First-principles data

Crystal	Method	Smallest bond length between C of the adsorbate and Ir of the surface [angstrom]	Longest C–C bond in the adsorbed species [angstrom]
Ir(211) with adsorbed cyclo-CH2CHCHCHCHCH	rev-vdW-DF2	2.16	1.53